Calculated properties

bare copper(111), reaction HfCl4 → HfCl3* + Cl* at a full inhibitor layer of hexafluoroacetylacetone (enol) (bound by Hhfac → C5HO2F6* + ½ H2; 2.7 per nm²), in-plane cell area 1.48 nm², pressure of the gas 10 Pa / transition-state theory on rev-vdW-DF2//r²SCAN+rVV10 (remark: not checked against measurements; from a constrained structure, not a true saddle; the inhibitors move aside, over an unknown barrier; the product can fall back, so it assumes a further step that takes 1 s; the top may be a constrained point on the way into the layer; with estimated vibrations) / log10 of the site-normalized net reaction rate in s⁻¹ at 150 °C, with competing channels neglected -8.5 / log10 of the site-normalized net reaction rate in s⁻¹ at 250 °C, with competing channels neglected -6.6 / log10 of the site-normalized net reaction rate in s⁻¹ at 350 °C, with competing channels neglected -5.3